formula & case & functional & remark & initial-state chemical shift of the O 1s binding energy from its mean in the defect-free film [eV] & initial-state chemical shift of the O 1s XPS binding energy from the same atom's defect-free value [eV] \\
\hline
amorphous InGaZnO$_4$ (a-InGaZnO$_4$) & O atom (neighbours In at 2.11 Å (which has 5 O), In at 2.12 Å (5 O), In at 2.13 Å (5 O); 2.81 Å from the defect) at an O vacancy (charge 0; the missing O was bonded to 1 In, 1 Ga and 1 Zn; nearest metals Ga at 1.7 Å, Zn at 1.8 Å, In at 2.4 Å, Zn at 3.2 Å and In at 3.4 Å) & r2SCAN meta-GGA & not checked against measurements; a learned potential made the glass; with the core hole its sign may differ & 0.06 & 0.45 \\